Computed values

crystal & space group & functional & remark & result \\
\hline
Ga$_2$AlP$_2$Sb & I-4m2 & DFT (PBEsol) & - & orientationally averaged effective hole mass (harmonic average) 0.163 m0; Hill-averaged shear modulus G$_H$ 41.08 GPa; E$_{Hill}$ 103.6 GPa; C$_{11}$ 138.5 GPa; C$_{12}$ 28.09 GPa \\
InAl$_2$CNO & R-3m & TASK & - & orientationally averaged effective hole mass (harmonic average) 0.588 m0 \\
CdBiSbF$_8$ & Cm & DFT-LDA & doubtful & orientationally averaged effective hole mass (harmonic average) 2.175 m0 \\
YAgSe$_2$ & P-3m1 & r2SCAN meta-GGA & - & orientationally averaged effective hole mass (harmonic average) 0.350 m0 \\
RbMgCuSe$_2$ & Cmme & MS-B86bl & doubtful & orientationally averaged effective hole mass (harmonic average) 1.355 m0 \\
Pb$_5$S$_3$Se$_2$ & R-3m & BEEF-vdW & doubtful & orientationally averaged effective hole mass (harmonic average) 0.173 m0 \\
HfSe$_2$I$_2$ & C2/m & DFT-LDA & - & orientationally averaged effective hole mass (harmonic average) 1.771 m0 \\
Li$_4$AuCl$_3$ & Pm-3m & EV93 & - & orientationally averaged effective hole mass (harmonic average) 0.977 m0 \\
Na$_2$HgSnSe$_4$ & I-4 & r2SCAN meta-GGA & - & orientationally averaged effective hole mass (harmonic average) 0.554 m0; Hill-averaged shear modulus G$_H$ 6.74 GPa; E$_{Hill}$ 18.61 GPa; C$_{11}$ 42.54 GPa; C$_{12}$ 24.25 GPa; C$_{13}$ 24.97 GPa \\
CaTlInCl4 & Cm & DFT (PBEsol) & - & orientationally averaged effective hole mass (harmonic average) 1.659 m0; maximum zone-centre vibrational frequency of the computational cell 238.8 cm-1 \\
Li2AuH5 & I4mm & TASK & - & orientationally averaged effective hole mass (harmonic average) 0.508 m0 \\
Li$_2$SrGeSe$_2$S$_2$ & Fmm2 & r2SCAN+SOC & - & orientationally averaged effective hole mass (harmonic average) 0.766 m0 \\
CdLa$_2$PbO$_6$ & R3 & HLE17 & doubtful & orientationally averaged effective hole mass (harmonic average) 2.599 m0 \\
Sc$_2$S$_2$Se & Immm & optB88-vdW & doubtful & orientationally averaged effective hole mass (harmonic average) 0.340 m0 \\
TiMnRhSn & F-43m & mBEEF & - & orientationally averaged effective hole mass (harmonic average) 0.401 m0 \\
Cd$_2$Zn$_5$S$_7$ & R3m & r2SCAN+D3(BJ)-ATM & - & orientationally averaged effective hole mass (harmonic average) 0.613 m0 \\
monoclinic Al1 As3 B1 In1 & Cm & r2SCAN meta-GGA & - & orientationally averaged effective hole mass (harmonic average) 0.165 m0 \\
KLaSe$_2$ & R-3m & WC & - & orientationally averaged effective hole mass (harmonic average) 0.608 m0 \\
BaVSbO$_6$ & P312 & r2SCAN meta-GGA & - & orientationally averaged effective hole mass (harmonic average) 1.989 m0 \\
CaBeSi$_2$As$_4$ & I-4 & DFT (PBEsol) & - & orientationally averaged effective hole mass (harmonic average) 0.791 m0; Hill-averaged shear modulus G$_H$ 7.96 GPa; E$_{Hill}$ 22.90 GPa; C$_{11}$ 86.10 GPa; C$_{12}$ 52.58 GPa \\
Mg$_4$ZnS$_5$ & R3m & AM05 & - & orientationally averaged effective hole mass (harmonic average) 0.642 m0 \\
Y$_3$Sc$_2$GaN$_6$ & P4/mmm & r2SCAN meta-GGA & - & orientationally averaged effective hole mass (harmonic average) 0.356 m0 \\
BeBiO$_3$ & R3 & DFT-LDA & - & orientationally averaged effective hole mass (harmonic average) 2.321 m0 \\
Mg$_3$Cd$_2$ZnS$_6$ & P-4m2 & r2SCAN meta-GGA & - & orientationally averaged effective hole mass (harmonic average) 0.590 m0 \\